According to r2SCAN, Ca2ThSi8O20 (I422) has an electrons per atom (filled shells, Th 6d) of 1.3, a band centre from the valence band top (filled shells, Th 6d) of -2.94 eV, an electrons per atom (filled shells, Th 5f) of 0.6, a band centre from the valence band top (filled shells, Th 5f) of -1.70 eV, an electrons per atom (filled shells, Si 3p) of 0.9 and a band centre from the valence band top (filled shells, Si 3p) of -4.63 eV.

At the r²SCAN+U level, CuSeO4·H2O (P-1) shows an electrons per atom (filled shells, Cu 3d) of 9.2, a band centre from the valence band top (filled shells, Cu 3d) of -2.97 eV, an electrons per atom (filled shells, H 1s) of 0.4, a band centre from the valence band top (filled shells, H 1s) of -7.23 eV, an electrons per atom (filled shells, Se 4p) of 1.4 and a band centre from the valence band top (filled shells, Se 4p) of -5.60 eV.

At the r2SCAN level, Sc11Sb3O24 (P1) shows an electrons per atom (filled shells, Sc 3d) of 1.2, a band centre from the valence band top (filled shells, Sc 3d) of -2.32 eV, an electrons per atom (filled shells, Sb 5s) of 0.7, a band centre from the valence band top (filled shells, Sb 5s) of -7.63 eV, an electrons per atom (filled shells, Sb 5p) of 1.0 and a band centre from the valence band top (filled shells, Sb 5p) of -4.44 eV.

According to r²SCAN+rVV10, RbBe2InCl6 (C2/c) has an electrons per atom (filled shells, Rb 4p) of 6.0, a band centre from the valence band top (filled shells, Rb 4p) of -9.51 eV, an electrons per atom (filled shells, In 5s) of 1.9, a band centre from the valence band top (filled shells, In 5s) of -1.69 eV, an electrons per atom (filled shells, In 5p) of 0.7 and an electrons per atom (filled shells, Cl 3p) of 5.4.